First-principles data

tetragonal Ba<sub>2</sub>OTe (P4/nmm, tetragonal), -1% biaxial strain in the (001) plane / DFT (r2SCAN) / m<sub>h</sub>* (harmonic average over directions) 0.582 m_e / median optical transition energy 5.908 eV / ΔE vs. the undeformed cell 2.421 meV per atom / half-trace of the in-plane stress tensor (compression negative) -1.087 GPa
orthorhombic Ba<sub>2</sub>ZnS<sub>3</sub> (Pnma, orthorhombic), -0.8% biaxial strain in the (001) plane / optB88-vdW / m<sub>h</sub>* (harmonic average over directions) 0.702 m_e
rhombohedral LiYTi<sub>2</sub>O<sub>6</sub> (R3, rhombohedral), +0.5% uniaxial strain along [11-20] / DFT (PBEsol) (remark: doubtful) / m<sub>h</sub>* (harmonic average over directions) 6.739 m_e
monoclinic C<sub>2</sub>H<sub>6</sub>Zn (P2<sub>1</sub>/c, monoclinic), at 2 GPa / HSE06+D3 (remark: doubtful) / m<sub>h</sub>* (harmonic average over directions) 1.896 m_e
LiLuNiPb (F-43m), +1.5% biaxial strain in the (001) plane / MS-B86bl (remark: doubtful: the gap is so narrow that the bands may be inverted) / m<sub>h</sub>* (harmonic average over directions) 0.214 m_e
tetragonal Tl<sub>2</sub>SCl<sub>4</sub>Br<sub>2</sub> (I4/mmm, tetragonal), on the lattice of Cs2SCl4Br2 / HLE16 / m<sub>h</sub>* (harmonic average over directions) 2.911 m_e
rhombohedral CsBrF<sub>6</sub> (R-3m, rhombohedral), -3% uniaxial strain along [0001] / DFT (PBEsol) (remark: doubtful) / m<sub>h</sub>* (harmonic average over directions) 6.558 m_e
CI3F (Pnma), at 3 GPa / HSE06+D3(BJ) (remark: doubtful) / m<sub>h</sub>* (harmonic average over directions) 0.850 m_e
SiO2 (P21/c) / DFT (PBEsol) (remark: doubtful) / m<sub>h</sub>* (harmonic average over directions) 2.809 m_e
orthorhombic AgCNO (Pnnm, orthorhombic) / DFT (r2SCAN) / m<sub>h</sub>* (harmonic average over directions) 1.709 m_e / median optical transition energy 8.193 eV
rhombohedral Al<sub>6</sub>GaP<sub>4</sub>As<sub>3</sub> (R3m, rhombohedral) / DFT (PBEsol) / m<sub>h</sub>* (harmonic average over directions) 0.285 m_e
cubic CaTiF<sub>6</sub> (Fm-3m, cubic), +1% biaxial strain in the (001) plane / DFT (PBEsol) (remark: doubtful) / m<sub>h</sub>* (harmonic average over directions) 4.783 m_e
triclinic HgGaCl<sub>4</sub> (P-1, triclinic) / rev-vdW-DF2 / m<sub>h</sub>* (harmonic average over directions) 1.470 m_e
orthorhombic LiLa<sub>2</sub>O<sub>3</sub>H (Immm, orthorhombic), +4.5% shear strain between [100] and [010] / DFT (PBEsol) / m<sub>h</sub>* (harmonic average over directions) 0.902 m_e / ΔE vs. the undeformed cell 4.987 meV per atom / tangential stress 2.948 GPa
Na4GaCl5 (C2/m), +1% biaxial strain in the (001) plane / DFT (r2SCAN) / m<sub>h</sub>* (harmonic average over directions) 2.320 m_e / ΔE vs. the undeformed cell 0.495 meV per atom / half-trace of the in-plane stress tensor (compression negative) 0.478 GPa
monoclinic AlB<sub>2</sub>N<sub>3</sub> (Cm, monoclinic), at 4.5 GPa / GLLB-SC (remark: doubtful) / m<sub>h</sub>* (harmonic average over directions) 1.152 m_e